The (11-20) facet of CsIF6 (cesium hexafluoroiodate(V)) in R-3, #148 (4.1 Å film) was studied in HISS, where its theoretical band gap equals 5.58 eV.

The (001) facet of CoPSe (cobalt phosphoselenide) in Pbca, #61 (5.5 Å film) was studied in r²SCAN+rVV10, where its vacuum work function equals 4.93 eV.

Within DFT-r2SCAN, an oxygen atom occupying a nitrogen lattice site (O_{N}) (site 1 of 2) in Mn4 N3 Zn1 in P63/mmc, #194 (16.7% O) is found to have a lattice constant a of 2.954 angstrom, a c lattice constant of 22.93 angstrom, an average distance from the dopant site to its 6 nearest neighbors of 2.168 angstrom and a relative change in volume per atom of 1.449 %.

Within DFT-HSE06, Cd1 Ge1 K2 Se4(001) surface in I-42m, #121 (13.6 Å film) is found to have a theoretical band gap of 0.64 eV.

Within MACE-MPA-0 (machine-learned potential), Cu1 Hf1 Si4 Zr1 in Cmcm, #63 is found to have an E_form of -0.57 eV atom⁻¹.

Co3 Zn1(110) surface in P4/mmm, #123 (3.6 Å film) was studied in DFT (LDA), where its vacuum work function equals 4.86 eV.

Within r²SCAN+D4, a neutral Al vacancy (site 4 of 6) in Ga4Al6P5Sb5 in P1 (40-atom cell, from the pure elements) (remark: doubtful: it includes the strain energy of another functional's geometry) is found to have a formation energy of 2.67 eV.

A neutral copper monovacancy (V_{Cu}) in Ca2 Cu1 Pt3 in R-3m, #166 (24-atom cell) was studied in WC, where its density of states within about 0.4 eV of the Fermi energy equals 0.512 states/eV per atom.

Within DFT-PBEsol, a neutral nickel monovacancy (V_{Ni}) (site 2 of 4) in Ni9 Sb1 Zn2 in P4/mmm, #123 (48-atom cell, from the pure elements) is found to have a formation energy of 1.45 eV.

Experimentally, bulk SrTiO3 (Pm-3m) has a band gap of 3.2 eV (298 K). Within HSE12s, the (010) facet of SrTiO3 (strontium titanium trioxide) in P21/m, #11 (5.8 Å film) is found to have a theoretical band gap of 5.08 eV.

Within optB88-vdW, the (10-11) surface of Ru2Pt3 in R-3m (7.0 Å film) is found to have a vacuum work function of 5.49 eV.

Within HISS+SOC, Ba1 La1 N1 O1 in Pmc21, #26 is found to have a theoretical maximum bandgap in the neighbourhood of the Fermi energy of 2.422 eV, a theoretical highest occupied to lowest unoccupied eigenvalue gap of 2.422 eV, a G_Hill of 12.35 GPa, an E_VRH of 34.22 GPa and a Poisson's ratio (Voigt–Reuss–Hill average) of 0.385.

An arsenic atom occupying a selenium lattice site (As_{Se}) in Al2 Mg1 Se4 in I-42m, #121 (1 in 20) was studied in DFT-PBEsol, where its M_tot per cell equals 1 μ_B and its highest spin moment of any atom equals 0.347 μ_B.

A lithium atom occupying a copper lattice site (Li_{Cu}) in Au4 Cu1 Ga2 Sr1 in R-3m, #166 (1 in 4) was studied in SOGGA, where its density of states within about 0.4 eV of the Fermi energy equals 0.352 states/eV per atom.

Pd1 Sb1 Sr1 in P63/mmc, #194 was studied in DFT (LDA), where its density of states within about 0.4 eV of the Fermi energy equals 0.691 states/eV per atom.

Within DFT-HSE06, a (110)-oriented slab of Ga1 O1 Sc3 (about 13 Å thick (on the ordered crystal's own axes)) is found to have a theoretical band gap of 0.00 eV.